DFT results

Compound & Symmetry & Case & Functional & Remark & Result & measured \\
\hline
NaIn$_2$I$_3$ & Immm & - & DFT (PBEsol) & - & lowest optical phonon at the zone centre (negative if imaginary) 18.52 cm⁻¹; mean electronic relative permittivity 6.537; long-wavelength refractive index (mean over directions) 2.557 & - \\
InGa$_3$Al$_2$N$_6$ & C222 & - & r2SCAN meta-GGA & - & lowest optical phonon at the zone centre (negative if imaginary) 150.4 cm⁻¹; mean electronic relative permittivity 5.298; long-wavelength refractive index (mean over directions) 2.302 & - \\
ZnHgSSe & P3m1 & -1.5% biaxial strain in the (10-10) plane & Stillinger-Weber (force field) & - & lowest optical phonon at the zone centre (negative if imaginary) 68.32 cm⁻¹ & - \\
NaInAs & C2/m & - & DFT (PBEsol) & - & lowest optical phonon at the zone centre (negative if imaginary) 61.81 cm⁻¹ & - \\
Na$_2$SnBr$_4$ & Cmmm & - & PET-OMat-S (machine-learned potential) & - & lowest optical phonon at the zone centre (negative if imaginary) 35.48 cm⁻¹ & - \\
MnRu3Al2 & P4/mmm & - & SevenNet-l3i5 (machine-learned potential) & not the ground state & lowest optical phonon at the zone centre (negative if imaginary) 67.44 cm⁻¹ & - \\
FrKNaP & P$\bar{3}$m1 & - & PET-MAD-S 1.6 (machine-learned potential) & - & lowest optical phonon at the zone centre (negative if imaginary) 11.80 cm⁻¹ & - \\
Hf$_2$W$_7$ & P$\bar{3}$m1 & - & PET-OMat-S (machine-learned potential) & - & lowest optical phonon at the zone centre (negative if imaginary) 89.78 cm⁻¹ & - \\
HfZr$_3$Pt$_4$Pd$_8$ & I4/mmm & - & PET-OMat-S (machine-learned potential) & - & lowest optical phonon at the zone centre (negative if imaginary) 90.30 cm⁻¹ & - \\
Mn$_3$Pt$_{12}$Cu & P4/mmm & - & SevenNet-0 (machine-learned potential) & - & lowest optical phonon at the zone centre (negative if imaginary) 33.13 cm⁻¹ & - \\
VCrPt$_{14}$ & Imm2 & - & SevenNet-0 (machine-learned potential) & - & lowest optical phonon at the zone centre (negative if imaginary) 33.52 cm⁻¹ & - \\
Cs2Sr2AsSb & P4mm & - & SevenNet-0 (machine-learned potential) & doubtful: it relaxed to a cell whose proportions differ from the given one's by over 8% & lowest optical phonon at the zone centre (negative if imaginary) 41.57 cm⁻¹ & - \\
ZrPtSi & P$\bar{6}$2m & - & SevenNet-l3i5 (machine-learned potential) & - & lowest optical phonon at the zone centre (negative if imaginary) 73.31 cm⁻¹ & - \\
Be$_4$FeSi & F$\bar{4}$3m & - & PET-OMat-S (machine-learned potential) & - & lowest optical phonon at the zone centre (negative if imaginary) 256.2 cm⁻¹ & - \\
VRuNiSi$_3$ & Pmm2 & - & MACE-MPA-0 (machine-learned potential) & - & lowest optical phonon at the zone centre (negative if imaginary) 111.1 cm⁻¹ & - \\
Sb$_8$SeS$_5$Te$_6$ & Pm & - & PET-OMat-S+D3(BJ) (machine-learned potential) & - & lowest optical phonon at the zone centre (negative if imaginary) 18.78 cm⁻¹ & - \\
CrFe2Cu & I4/mmm & - & r2SCAN meta-GGA & doubtful & lowest optical phonon at the zone centre (negative if imaginary) 171.4 cm⁻¹ & - \\
K$_2$TaNbO$_6$ & P4/mmm & - & r2SCAN meta-GGA & - & lowest optical phonon at the zone centre (negative if imaginary) -193.1 cm⁻¹; mean electronic relative permittivity 5.317; long-wavelength refractive index (mean over directions) 2.306; birefringence (extraordinary less ordinary index) -0.004 & KTa0.5Nb0.5O3 (alloy): refractive index 2.275 (film, at 488 nm) \\
C$_3$H$_{20}$N$_4$O$_{10}$ & Fmm2 & at 2 GPa & rVV10 & - & lowest optical phonon at the zone centre (negative if imaginary) 64.36 cm⁻¹ & - \\
CdCoO$_2$ & P4/nmm & - & DFT (PBEsol) & not the ground state & lowest optical phonon at the zone centre (negative if imaginary) -188.0 cm⁻¹ & - \\
CsNa$_5$As$_2$ & Immm & - & r2SCAN meta-GGA & - & lowest optical phonon at the zone centre (negative if imaginary) 24.87 cm⁻¹ & - \\
Hf$_3$AlN$_2$ & Immm & - & PET-OMAD-S (machine-learned potential) & - & lowest optical phonon at the zone centre (negative if imaginary) -53.20 cm⁻¹ & - \\
Sr$_3$Ca$_3$Si$_{10}$ & C2 & - & PET-OMat-S (machine-learned potential) & - & lowest optical phonon at the zone centre (negative if imaginary) 72.02 cm⁻¹ & - \\
TiFe$_4$In & F$\bar{4}$3m & - & MACE-MPA-0 (machine-learned potential) & - & lowest optical phonon at the zone centre (negative if imaginary) 131.9 cm⁻¹ & - \\
Ca4SbAsBr2 & I-4m2 & - & PET-OMat-S (machine-learned potential) & - & lowest optical phonon at the zone centre (negative if imaginary) 32.36 cm⁻¹ & - \\
NbCo$_4$Al$_3$ & P4/mmm & - & MACE-MPA-0 (machine-learned potential) & - & lowest optical phonon at the zone centre (negative if imaginary) 99.41 cm⁻¹ & - \\
Nb$_3$VMoC$_5$ & Cm & - & PET-OMat-S (machine-learned potential) & - & lowest optical phonon at the zone centre (negative if imaginary) 73.68 cm⁻¹ & - \\
In$_2$Al$_2$AsSb$_3$ & Fmm2 & - & PET-OMat-S (machine-learned potential) & - & lowest optical phonon at the zone centre (negative if imaginary) 52.67 cm⁻¹ & - \\
PbNi$_2$Cl$_6$ & P$\bar{3}$1m & - & DFT (PBEsol) & - & lowest optical phonon at the zone centre (negative if imaginary) 57.00 cm⁻¹ & - \\
VCr2GaB4 & Pmmm & - & SevenNet-l3i5 (machine-learned potential) & - & lowest optical phonon at the zone centre (negative if imaginary) 131.6 cm⁻¹ & - \\
Hf3Pt2PdAl3 & P-62m & - & DFT (PBEsol) & - & lowest optical phonon at the zone centre (negative if imaginary) 104.4 cm⁻¹ & - \\
RbCuMgS$_2$ & Cmme & - & PET-OMAD-S (machine-learned potential) & - & lowest optical phonon at the zone centre (negative if imaginary) -37.00 cm⁻¹ & - \\